Calculated properties

Q: What does r²SCAN give for a Hf_Y-H_i pair in C-type yttria (charge -1, C1 symmetry, local vibrational mode: the 2nd highest of 3)?
A: The change in harmonic wavenumber upon deuteration at the defect's H site is -312.0 cm-1 and the harmonic isotopic frequency ratio ω_H/ω_D (D substituted for the H atom of the defect) is 1.390.

Task: estimate the PBE0-D3(BJ)//ωB97X-D3(BJ) result for the reactant complex of the gas-phase protolysis Cu(dmap)2 + HCOOH → Cu(HCOO)(dmap) + Hdmap (doublet; Hdmap: 1-dimethylamino-2-propanol, dmap: 1-dimethylamino-2-propoxide) (remark: not checked against measurements).
Answer: enthalpy relative to the separated reactants at 298 K -73.3 kJ/mol

Task: estimate the HSE06 result for a Ca_Ga-P_N pair in wurtzite gallium(III) nitride (in its lowest form at each charge) (remark: the pair may not be bound; not checked against measurements).
Answer: (0/1−) defect level above the top of the valence band 1.10 eV, pressure coefficient of the energy separation from the VBM up to the (0/-1) level 0 meV/GPa and d[E_C − ε(0/-1)]/dP 38 meV/GPa

Q: What does r2SCAN on HSE06 geometries give for a Ga_Zn-N_O pair in wurtzite zinc(II) oxide (P6_3mc) (charge +1, spin 1/2, about Cs symmetry, nucleus: O with 4 Zn at 1.93 to 2.00 Å, 3.31 Å from the atom with the most spin, mean of 2 alike)?
A: The ¹⁷O quadrupole coupling constant is -0.50 MHz and the spin density integrated over the atom's Voronoi cell is 0.023 electrons.